| formula | symmetry | theory | theoretical least direct gap [eV] |
|---|---|---|---|
| Al$_{2}$RhSe$_{5}$ | Pbam, orthorhombic | r2SCAN+rVV10 | 0.35 |